Q: What does DFT-r2SCAN give for IrRhNiAl3 [P3m1]?
A: The density of electronic states g(E) within roughly 0.2 eV on either side of the Fermi level is 0.514 states/eV per atom.